Computed values

With harmonic transition-state theory on optB88-vdW//rev-vdW-DF2, we obtain for the surface reaction CHCHCCHC* → CHCHCCH* + C* on tetragonal MoSi2(110) with a mixed molybdenum/silicon termination (remark: the same calculation in rev-vdW-DF2 missed its lab check on barriers) a log₁₀ of the forward rate constant kf (s⁻¹) at 200 °C of -0.8, a log₁₀ of the forward rate constant kf (s⁻¹) at 300 °C of 1.6, a log₁₀ of the forward rate constant kf (s⁻¹) at 400 °C of 3.3 and a 300 °C reverse rate constant per site at unit coverages, log10(k/s⁻¹) of 0.7.
Calculations on a suspended 0.63 nm diameter [100]-oriented nanowire of Ta2Si (ditantalum silicide) (#140) (12 atoms per unit cell, composition Ta8Si4) with r2SCAN (remark: not checked against measurements; magnetic here, unlike the bulk, perhaps spuriously) yield a formation energy per atom relative to the parent bulk crystal at 0 K of 1.830 eV per atom and an excess energy normalized by the nominal surface area at 0 K of 2.88 J/m².